Computed values

O dangling bond (backed by one Si) with added CH3 near the interface of SiO2 on the polar faces of 4H-SiC, in a-SiO2 3.3 Å from interface 1, the Si-face 4H-SiC(0001)/a-SiO2 interface | HISS (remark: one site in one model; a lower structure may be missing; the same calculation in HSE06 missed its lab check) | defect level (+2/0) above EV of 4H-SiC 1.02 eV
C_i near the Al2O3/4H-SiC(0001) interface, 3.6 Å into the 4H-SiC from interface 2, the C face, (000-1), of 4H-SiC against Al2O3, bonded to 1 C + 3 Si at charge +2, bonded to 1 C + 3 Si at charge -2 | r2SCAN (remark: one site in one model; a metastable level in HSE06; includes a wider rearrangement of the stack; not converged with the cell's size; the same calculation in HSE06 missed its lab check) | defect level (+2/+1) above EV of 4H-SiC 0.83 eV | defect level (+1/0) above EV of 4H-SiC 0.55 eV